First-principles data

ScZrCu₁₀ in Pmmm, no. 47, neutral Cu vacancy defect (Vac_Cu) (site 4 of 5), vs. pure elements, 24 atoms/cell by GGA-PBEsol => energy of formation 1.30 eV
HgTl2F2 in I4/mmm, neutral Tl interstitial, 25-atom cell, from the pure elements by r2SCAN-L (remark: doubtful: it includes the strain energy of another functional's geometry) => energy of formation 1.34 eV
Hf₄TaC₃N₂ in Cm, no. 8, neutral Hf vacancy defect (Vac_Hf) (site 2 of 4), vs. pure elements, 30 atoms/cell by r2SCAN+D3(BJ)-ATM => energy of formation 5.38 eV
MgNi₃B in Pm-3m, no. 221, neutral Ni antisite on the Mg site (Ni_Mg), vs. pure elements, 35 atoms/cell by GGA-PBEsol => energy of formation 1.73 eV